Within HSE06 on r2SCAN geometries, a Zn atom (neighbours O at 1.94 and 2.00 Å; H at 1.55 Å; nearest metal In at 2.93 Å; 1.55 Å from the defect) at an O vacancy holding one H (charge 0; as H on metal; the missing O was bonded to 1 In, 1 Ga and 1 Zn; nearest metals Zn at 2.1 Å, Ga at 2.2 Å, In at 2.3 Å, Zn at 2.8 Å and In at 3.0 Å) in amorphous InGaZnO4 with a low mass density of 5.24 g cm⁻³ (remark: not checked against measurements; a learned potential made the glass; the isotropic part lacks core polarization; this form is never the stable one in HSE06) is found to have a contact hyperfine coupling to the Zn-67 nucleus of -9.5 MHz, a zinc-67 principal hyperfine parameter A of smallest magnitude of -6.3 MHz, a ⁶⁷Zn hyperfine tensor eigenvalue of second-largest magnitude of -10.4 MHz and a ⁶⁷Zn HFC tensor principal value of greatest magnitude of -12.0 MHz.

Within LAK on r2SCAN geometries, a Zn atom (neighbours O at 1.97, 1.97 and 2.27 Å; nearest metal Zn at 2.62 Å; 1.92 Å from the defect) with the most spin in its sphere at an O vacancy holding one H (charge 0; as H on metal; the missing O was bonded to 4 Zn; nearest metals Zn at 1.9 Å, Zn at 1.9 Å, Zn at 1.9 Å, Zn at 2.7 Å and Zn at 2.9 Å) in amorphous Ga-Zn-O with Ga:Zn = 1:5 (remark: not checked against measurements; a learned potential made the glass; it may ionize in a larger cell; the isotropic part lacks core polarization; this form is never the stable one in HSE06) is found to have a contact hyperfine coupling to the Zn-67 nucleus of 382 MHz, a zinc-67 principal hyperfine parameter A of smallest magnitude of 369 MHz, a ⁶⁷Zn hyperfine tensor eigenvalue of second-largest magnitude of 373 MHz and a ⁶⁷Zn HFC tensor principal value of greatest magnitude of 403 MHz.

A Zn atom (neighbours O at 1.90, 1.96 and 1.99 Å; nearest metal Zn at 2.64 Å; 1.96 Å from the defect) at an O vacancy (charge +1; the missing O was bonded to 4 Zn; nearest metals Zn at 1.9 Å, Zn at 2.0 Å, Zn at 2.8 Å, Zn at 2.9 Å and Zn at 3.2 Å) in amorphous In-Ga-Zn oxide (In:Ga:Zn = 1:3:6) was studied in LAK on r2SCAN geometries (remark: not checked against measurements; a learned potential made the glass; the isotropic part lacks core polarization; this form is never the stable one in HSE06), where its contact hyperfine coupling to the Zn-67 nucleus equals 235 MHz, its zinc-67 principal hyperfine parameter A of smallest magnitude equals 224 MHz, its ⁶⁷Zn hyperfine tensor eigenvalue of second-largest magnitude equals 228 MHz and its ⁶⁷Zn HFC tensor principal value of greatest magnitude equals 254 MHz.

A Zn atom (neighbours O at 1.90, 1.97, 2.03 and 2.27 Å; H at 1.85 Å; nearest metal Zn at 2.91 Å; 1.85 Å from the defect) at interstitial H (charge 0; as H on metal; nearest metals Zn at 1.7 Å, Zn at 1.9 Å, Ga at 2.9 Å, Zn at 3.6 Å and Ga at 3.7 Å) in amorphous Ga-Zn-O with Ga:Zn = 1:2 was studied in LAK on r2SCAN geometries (remark: a learned potential made the glass; the structure isn't a minimum in HSE06; the isotropic part lacks core polarization; this form is never the stable one in HSE06), where its contact hyperfine coupling to the Zn-67 nucleus equals -38.1 MHz, its zinc-67 principal hyperfine parameter A of smallest magnitude equals -26.4 MHz, its ⁶⁷Zn hyperfine tensor eigenvalue of second-largest magnitude equals -37.7 MHz and its ⁶⁷Zn HFC tensor principal value of greatest magnitude equals -50.1 MHz.